Computed values

## near-interface regular Ga–O bond, a-HfO2 on a-InGa3Zn2O8, 2.2 Å into the amorphous InGa3Zn2O8 from interface 1, total charge 0, reaction: Ga-O + NH3 → Ga-NH2 + H-O
HSE06 + transition-state theory with a kT/h prefactor results
remark: one path at one site in one model; an end point may not be fully relaxed; more than one step, with one saddle converged; not checked against measurements
log10(kf/s⁻¹) with zero-point energy correction at 125 °C: -0.9
log10(kf/s⁻¹) with zero-point energy correction at 400 °C: 5.0

## silicon dangling bond backed by one germanium, one oxygen and one silicon atom near the interface of HfO2/SiO2 on Si0.75Ge0.25(001) strained to the silicon lattice, 0.6 Å into the Si0.75Ge0.25 from interface 1, the upper (001) face of Si0.75Ge0.25 against SiO2, total charge -1, reaction: Si-H → H in one of that atom's back bonds
r2SCAN + transition-state theory with a kT/h prefactor results
remark: one path at one site in one model; a carrier stays in the bands, so the reacting atoms have another charge; the same calculation in HSE06 missed its lab check
log10(kf/s⁻¹) with zero-point energy correction at 125 °C: -13.8
log10(kf/s⁻¹) with zero-point energy correction at 400 °C: -2.6

## a Si dangling bond (backed by three O) near the interface of SiO2 on the polar faces of 4H-SiC, 4.6 Å into the amorphous SiO2 from interface 1, the Si face, (0001), of 4H-SiC against SiO2, total charge 0, reaction: Si-H + H′2 → Si-H′ + HH′
r2SCAN + transition-state theory with a kT/h prefactor results
remark: one path at one site in one model; the same calculation in HSE06 missed its lab check
log10(kf/s⁻¹) with zero-point energy correction at 125 °C: -23.3
log10(kf/s⁻¹) with zero-point energy correction at 400 °C: -8.3
log10 of the ZPE-corrected reverse rate constant in s⁻¹ at 125 °C: -23.1
log10 of the ZPE-corrected reverse rate constant in s⁻¹ at 400 °C: -8.1

## missing O atom near the interface of amorphous SiO2 with amorphous InGaZnO4, atomistic model 2, 1.8 Å into the amorphous SiO2 from interface 1, total charge 0, reaction: Si-Si + H2O → Si-OH + H-Si
r2SCAN + transition-state theory with a kT/h prefactor results
remark: one path at one site in one model; the bonds that change differ from those named; may include a change elsewhere in the stack; more than one step, with one saddle converged; not checked against measurements
log10(kf/s⁻¹) with zero-point energy correction at 125 °C: 8.3
log10(kf/s⁻¹) with zero-point energy correction at 400 °C: 10.4
log10 of the ZPE-corrected reverse rate constant in s⁻¹ at 125 °C: -21.2
log10 of the ZPE-corrected reverse rate constant in s⁻¹ at 400 °C: -7.0

## threefold-coordinated Si atom with three O neighbors and a dangling bond in the vicinity of the nitrided-SiO2/Si(001) interface, 5.8 Å into the amorphous SiO2 from interface 1, total charge 0, reaction: Si-H → bare Si + H on a nearby anion
RPBE + transition-state theory with a kT/h prefactor results
remark: one path at one site in one model; the same calculation in HSE06 missed its lab check
log10(kf/s⁻¹) with zero-point energy correction at 125 °C: -29.0
log10(kf/s⁻¹) with zero-point energy correction at 400 °C: -11.7
log10 of the ZPE-corrected reverse rate constant in s⁻¹ at 125 °C: 1.5
log10 of the ZPE-corrected reverse rate constant in s⁻¹ at 400 °C: 6.4

## an In dangling bond (backed by two As and one O) near the interface of HfO2 on In-terminated InAs(001), 0.3 Å into the InAs from interface 1, the upper cation-terminated (001) face of InAs against HfO2, total charge 0, reaction: In-H → bare In + H in a nearby bond
RPBE + transition-state theory with a kT/h prefactor results
remark: one path at one site in one model; the bonds that change differ from those named; not checked against measurements
log10(kf/s⁻¹) with zero-point energy correction at 125 °C: -1.5
log10(kf/s⁻¹) with zero-point energy correction at 400 °C: 4.6
log10 of the ZPE-corrected reverse rate constant in s⁻¹ at 125 °C: 10.1
log10 of the ZPE-corrected reverse rate constant in s⁻¹ at 400 °C: 11.5

## silicon dangling bond back-bonded to three oxygen atoms near the interface of SiO2 with Si0.75Ge0.25(001) coherently strained to Si, 3.6 Å into the amorphous SiO2 from interface 2, total charge 0, reaction: Si• + H2 → Si-H + H
r2SCAN + transition-state theory with a kT/h prefactor results
remark: one path at one site in one model; the same calculation in HSE06 missed its lab check
log10(kf/s⁻¹) with zero-point energy correction at 125 °C: 8.4
log10(kf/s⁻¹) with zero-point energy correction at 400 °C: 10.5

## silicon dangling bond with two Si neighbors and one O neighbor, near the interface of a HfO2/SiO2 bilayer on Si(001), 0.6 Å into the Si from interface 1, the upper (001) face of Si against SiO2, total charge 0, reaction: Si• + H2S → Si-SH + H
RPBE + transition-state theory with a kT/h prefactor results
remark: one path at one site in one model; the released atom ends up bonded, not free; more than one step, with one saddle converged; not checked against measurements
log10(kf/s⁻¹) with zero-point energy correction at 125 °C: 10.0
log10(kf/s⁻¹) with zero-point energy correction at 400 °C: 11.4
log10 of the ZPE-corrected reverse rate constant in s⁻¹ at 125 °C: -2.0
log10 of the ZPE-corrected reverse rate constant in s⁻¹ at 400 °C: 4.3

## Ge DB (Ge_2Si back-bonded) near SiO2/relaxed Si0.25Ge0.75(001), 0.5 Å into the Si0.25Ge0.75 from interface 2, total charge +1, reaction: Ge-H + H in a bond of the channel → bare Ge + H2
HISS + transition-state theory with a kT/h prefactor results
remark: one path at one site in one model; the reactants have a lower arrangement; the same calculation in HSE06 missed its lab check
log10(kf/s⁻¹) with zero-point energy correction at 125 °C: -0.1
log10(kf/s⁻¹) with zero-point energy correction at 400 °C: 5.5

## O vacancy near the amorphous Al2O3/amorphous InGaZnO4 interface, 1.6 Å into the amorphous InGaZnO4 from interface 2, total charge +1, reaction: H in the O vacancy → the vacancy + H on a nearby anion
r2SCAN + transition-state theory with a kT/h prefactor results
remark: one path at one site in one model; not checked against measurements
log10(kf/s⁻¹) with zero-point energy correction at 125 °C: -5.3
log10(kf/s⁻¹) with zero-point energy correction at 400 °C: 2.4

## N dangling bond (backed by two Si) near the interface of Si3N4 on Si(001), 0.1 Å into the Si from interface 2, total charge 0, reaction: N-H → bare N + H in a nearby bond
HSE06 + transition-state theory with a kT/h prefactor results
remark: one path at one site in one model; not checked against measurements
log10(kf/s⁻¹) with zero-point energy correction at 125 °C: -19.2
log10(kf/s⁻¹) with zero-point energy correction at 400 °C: -5.9
log10 of the ZPE-corrected reverse rate constant in s⁻¹ at 125 °C: 1.6
log10 of the ZPE-corrected reverse rate constant in s⁻¹ at 400 °C: 6.5

## O vacancy near the amorphous La2O3/amorphous SiO2 interface, 1.8 Å into the amorphous La2O3 from interface 1, total charge 0, reaction: the O vacancy + H2 → 2 H on its cations
RPBE + transition-state theory with a kT/h prefactor results
remark: one path at one site in one model; a lower spin state wasn't relaxed; not checked against measurements
log10(kf/s⁻¹) with zero-point energy correction at 125 °C: 9.9
log10(kf/s⁻¹) with zero-point energy correction at 400 °C: 11.4

## vacant O site near the interface of orthorhombic-phase Hf0.5Zr0.5O2(100) on amorphous SiO2, 5.0 Å into the amorphous SiO2 from interface 1, total charge 0, reaction: Si-Si + H2 → Si-H + H-Si
RPBE + transition-state theory with a kT/h prefactor results
remark: one path at one site in one model; may include a change elsewhere in the stack; not checked against measurements
log10(kf/s⁻¹) with zero-point energy correction at 125 °C: -14.7
log10(kf/s⁻¹) with zero-point energy correction at 400 °C: -3.2
log10 of the ZPE-corrected reverse rate constant in s⁻¹ at 125 °C: -21.0
log10 of the ZPE-corrected reverse rate constant in s⁻¹ at 400 °C: -6.9

## near-interfacial nitrogen vacancy in the Si2N2O/Si(001) system, 0.2 Å into the Si from interface 1, total charge +2, reaction: H in the N vacancy → the vacancy + H on a nearby anion
HISS + transition-state theory with a kT/h prefactor results
remark: one path at one site in one model; not checked against measurements
log10(kf/s⁻¹) with zero-point energy correction at 125 °C: -17.4
log10(kf/s⁻¹) with zero-point energy correction at 400 °C: -4.8
log10 of the ZPE-corrected reverse rate constant in s⁻¹ at 125 °C: -9.5
log10 of the ZPE-corrected reverse rate constant in s⁻¹ at 400 °C: -0.1

## dangling bond on a Ga atom back-bonded to two As and one O, near the interface between Al2O3 and In0.5Ga0.5As(001) terminated by cations, 0.5 Å into the In0.5Ga0.5As from interface 1, the upper cation-terminated (001) face of In0.5Ga0.5As against Al2O3, total charge 0, reaction: Ga• + H2 → Ga-H + H
LC-ωPBE + transition-state theory with a kT/h prefactor results
remark: one path at one site in one model; the released atom ends up bonded, not free; not checked against measurements
log10(kf/s⁻¹) with zero-point energy correction at 125 °C: 1.6
log10(kf/s⁻¹) with zero-point energy correction at 400 °C: 6.5

## O vacancy near the amorphous-Al2O3/bixbyite-In2O3(001) interface, 0.1 Å into the bixbyite In2O3 from interface 2, total charge 0, reaction: the O vacancy + H2 → 2 H on its cations
r2SCAN+rVV10 + transition-state theory with a kT/h prefactor results
remark: one path at one site in one model; may include a change elsewhere in the stack; more than one step, with one saddle converged; not checked against measurements
log10(kf/s⁻¹) with zero-point energy correction at 125 °C: 3.5
log10(kf/s⁻¹) with zero-point energy correction at 400 °C: 7.6
log10 of the ZPE-corrected reverse rate constant in s⁻¹ at 125 °C: -6.8
log10 of the ZPE-corrected reverse rate constant in s⁻¹ at 400 °C: 1.5